DFT results

Within r²SCAN, BaZnSnF6 (P3) (remark: without LO-TO splitting) is found to have a highest optical phonon frequency at Γ of 454 cm-1. Rb2S5 (P212121) was studied in r2SCAN+rVV10, where its average vibrational frequency of the rubidium atoms equals 74 cm-1 and its average vibrational frequency of the sulfur atoms equals 217 cm-1. ordered MgTe0.8S0.2 (I-4m2) was studied in r2SCAN+rVV10 and r2SCAN, where its elastic stiffness constant C11 equals 66.3 GPa, its elastic stiffness constant C12 equals 26.0 GPa, its elastic stiffness constant C13 equals 36.6 GPa, its elastic stiffness constant C33 equals 47.7 GPa, its elastic stiffness constant C44 equals 19.5 GPa and its elastic stiffness constant C66 equals 10.2 GPa. Within r²SCAN, NbSbO5 (C2/c) is found to have an average LO phonon energy of 73 meV. GdPS4 (I4_1/acd) (calculated at 300 K) was studied in r²SCAN, where its median phonon mean free path for heat conduction equals 73 nm, its median group velocity of heat-carrying phonons equals 2.3 km s⁻¹ and its median relaxation time τ of the heat carriers equals 24 ps. Within HSE06+SOC, mobile electrons in strontium tantalum oxide Sr4Ta2O9 (P6_3/m) is found to have a Seebeck coefficient at 900 K and a carrier concentration of 1e+18 cm⁻³ of -645 μV/K, a Seebeck coefficient at 900 K and a carrier concentration of 1e+19 cm⁻³ of -447 μV/K, a Seebeck coefficient at 900 K and a carrier concentration of 1e+20 cm⁻³ of -256 μV/K and a Seebeck coefficient at 900 K and a carrier concentration of 1e+21 cm⁻³ of -100 μV/K. The In 3d core level of Ca2Pd3AuIn2 (P3m1) (reference: indium, in space group 139) was studied in r²SCAN, where its binding energy with respect to EF equals 443.67 eV, its core-level shift equals -0.23 eV, its initial-state contribution to the core-level shift equals -0.24 eV and its BE shift due to core-hole screening equals 0.01 eV. Within r²SCAN, orthorhombic YF3 (calculated at 600 K) is found to have a lattice component of thermal conductivity (κl) of 2.4 W/mK, a κ_lat without phonon-isotope scattering of 2.4 W/mK, a lattice thermal conductivity of a polycrystal with 100 nm grains of 2.2 W/mK, a lattice thermal diffusivity of 0.73 mm²/s, a volumetric heat capacity at constant volume of 3.32 MJ/(m³ K) and a heat-capacity-weighted anharmonic phonon linewidth as a percentage of frequency of 5.8. Within HSE, the magnesium cadmium zinc oxide Mg30CdZnO32 (P4/mmm) is found to have an optical permittivity ε_opt of 3.07, an optical index n of 1.75, a birefringence magnitude of 0.005, a below-bandgap Fresnel reflectance of 0.075 and an electronic part of the polarisability (αel) of 59.0 Å³ per formula unit. the yttrium palladium bromide Y6PdBr10 (P-1) (calculated at 300 K) was studied in r2SCAN+rVV10, where its a-axis κph within one 100 nm crystallite equals 0.81 W/mK, its κL along b in a single 100 nm grain equals 0.71 W/mK and its c-axis lattice thermal conductivity of a single 100 nm grain equals 0.65 W/mK. Within r2SCAN+U and HSE06, Zn2Co3O8 (P63mc) is found to have a maximum polar-mode LO frequency ωLO of 744 cm-1. AgInTeS (Cc) was studied in r2SCAN+rVV10 and r2SCAN, where its average electronic dielectric constant equals 8.27. Within r²SCAN, SrSn4(PO4)6 (R-3) is found to have a specific heat capacity at constant volume cV (T = 298 K) of 0.500 J/(g K). Within r2SCAN+U, CaLaBiFeO6 (Pc) is found to have a u_rms(Ca) along a at 298 K of 0.090 Å, an RMS atomic displacement (Ca, b axis, 298 K) of 0.085 Å, a 298 K rms displacement ⟨u_c²⟩^(1/2) of calcium atoms of 0.099 Å, a u_rms(La) along a at 298 K of 0.082 Å, an RMS atomic displacement (La, b axis, 298 K) of 0.079 Å and a 298 K rms displacement ⟨u_c²⟩^(1/2) of lanthanum atoms of 0.083 Å. Ag2SnTeSe2 (Cmc21) was studied in HSE06+SOC, where its S (undoped, τ ∝ 1/DOS, 600 K) equals -522 μV/K and its S (undoped, τ ∝ 1/DOS, 900 K) equals -342 μV/K. Within r2SCAN+rVV10, the calcium zinc bismuth antimonide Ca2ZnBiSb (Cmc2_1) (calculated at 300 K) is found to have a phonon frequency at 50% of cumulative κ_lat (grain size 100 nm) of 49 cm-1 and a phonon frequency at 90% of cumulative κ_lat (grain size 100 nm) of 182 cm-1. Within r²SCAN, BaSF (C2/m) is found to have a frequency of the most intense IR-active phonon of 266 cm-1, an integrated intensity of the strongest infrared absorption band of 153 km/mol, a total infrared intensity of 675 km/mol and a maximum polar-mode LO frequency ωLO of 337 cm-1. the copper gallium aluminum selenide Cu2GaAlSe4 (I-4) was studied in r²SCAN, where its highest longitudinal piezoelectric constant e equals 0.04 C/m2, its largest longitudinal piezoelectric modulus d equals 0.5 pC/N, its highest shear-mode piezoelectric charge coefficient equals 1.0 pC/N, its hydrostatic d coefficient magnitude equals 0.0 pC/N, its maximum longitudinal g coefficient equals 5.7 mV m/N and its highest electromechanical coupling constant K² (thickness mode) equals 0.0 %. zircon-type ScPO4 (I41/amd) was studied in r²SCAN, where its maximum polar-mode LO frequency ωLO equals 1203 cm-1. the strontium calcium rhodium oxide Sr2CaRhO6 (P2_1/c) (calculated at 600 K) was studied in r²SCAN, where its phonon frequency at 50% of cumulative κ_lat (grain size 100 nm) equals 60 cm-1 and its phonon frequency at 90% of cumulative κ_lat (grain size 100 nm) equals 284 cm-1. K2Mg5Sn3 (I4/mmm) was studied in HSE06+SOC, where its electrical conductivity per relaxation time σ/τ of the undoped material at room temperature equals 19 ×10¹⁸ per Ω m s, its electrical conductivity per relaxation time σ/τ of the undoped material at 600 K equals 27 ×10¹⁸ per Ω m s and its electrical conductivity per relaxation time σ/τ of the undoped material at 900 K equals 37 ×10¹⁸ per Ω m s. ordered Hg0.25Cd0.75Te (P-43m) was studied in r2SCAN+rVV10 and r2SCAN, where its highest longitudinal piezoelectric constant e equals 0.11 C/m2, its largest longitudinal piezoelectric modulus d equals 2.8 pC/N, its highest shear-mode piezoelectric charge coefficient equals 4.8 pC/N, its hydrostatic d coefficient magnitude equals 0.0 pC/N, its maximum longitudinal g coefficient equals 23.5 mV m/N and its highest electromechanical coupling constant K² (thickness mode) equals 0.1 %. tetragonal LaOF (P4/nmm) (calculated at 300 K) was studied in r²SCAN, where its a-axis κph within one 100 nm crystallite equals 6.2 W/mK, its κL along b in a single 100 nm grain equals 6.2 W/mK and its c-axis lattice thermal conductivity of a single 100 nm grain equals 3.2 W/mK. BaGaPO (P3m1) (calculated at 300 K) was studied in r²SCAN, where its cubic anharmonic force as a percentage of the harmonic force at classical thermal displacements equals 19, its percentage contribution of four-phonon processes to the scattering of heat-carrying phonons equals 10 and its off-diagonal contribution to lattice thermal conductivity in percent equals 2. SrMgAsF (P4/nmm) (at 600 K) was studied in r²SCAN, where its frequency below which phonons contribute 50% of κL equals 67 cm-1 and its frequency below which phonons contribute 90% of κL equals 252 cm-1. Within r²SCAN, NaAl(CO3)(OH)2 (Imma) is found to have an electron–LO-phonon coupling constant αe of 2.84, a polaron binding energy for electrons of 202 meV, a polaron-renormalized electron effective mass of 1.0 mₑ, a hole Fröhlich coupling constant of 10.8 and an average LO phonon energy of 68 meV. the strontium magnesium bismuth antimonide Sr2MgBiSb (Cmc2_1) (calculated at 300 K) was studied in r2SCAN+rVV10, where its lattice thermal conductivity along the a axis equals 2.0 W/mK, its phonon thermal conductivity along b equals 1.2 W/mK and its lattice thermal conductivity along the c axis equals 1.4 W/mK. Within r2SCAN+U, LaMoO4 (Cmcm) is found to have a F_vib(50 K) of 62 meV per atom, a F_vib(100 K) of 60 meV per atom, a F_vib(200 K) of 49 meV per atom, a F_vib(298 K) of 29 meV per atom, a F_vib(600 K) of -67 meV per atom and a F_vib(1000 K) of -249 meV per atom. Within HSE06+SOC, mobile electrons in BaAlGeF (P4/nmm) is found to have a Seebeck coefficient at room temperature and a carrier concentration of 1e+18 cm⁻³ of 16 μV/K, a Seebeck coefficient at room temperature and a carrier concentration of 1e+19 cm⁻³ of 15 μV/K, a Seebeck coefficient at room temperature and a carrier concentration of 1e+20 cm⁻³ of 3 μV/K and a Seebeck coefficient at room temperature and a carrier concentration of 1e+21 cm⁻³ of -14 μV/K. LaInTe2 (Amm2) was studied in r2SCAN+rVV10 and r2SCAN, where its highest longitudinal piezoelectric constant e equals 0.76 C/m2, its largest longitudinal piezoelectric modulus d equals 15.0 pC/N, its highest shear-mode piezoelectric charge coefficient equals 38.1 pC/N, its hydrostatic d coefficient magnitude equals 2.6 pC/N, its maximum longitudinal g coefficient equals 43.4 mV m/N and its highest electromechanical coupling constant K² (thickness mode) equals 2.2 %. Within HSE, DyRh3C (Pm-3m) is found to have a S (undoped, τ ∝ 1/DOS, 300 K) of 8 μV/K, a S (undoped, τ ∝ 1/DOS, 600 K) of 14 μV/K and a S (undoped, τ ∝ 1/DOS, 900 K) of 13 μV/K. Within r2SCAN+SOC, electrons in Li2ZnGeS4 (Pc) is found to have a Seebeck coefficient at 900 K and a carrier concentration of 1e+18 cm⁻³ of -744 μV/K, a Seebeck coefficient at 900 K and a carrier concentration of 1e+19 cm⁻³ of -545 μV/K, a Seebeck coefficient at 900 K and a carrier concentration of 1e+20 cm⁻³ of -347 μV/K and a Seebeck coefficient at 900 K and a carrier concentration of 1e+21 cm⁻³ of -149 μV/K.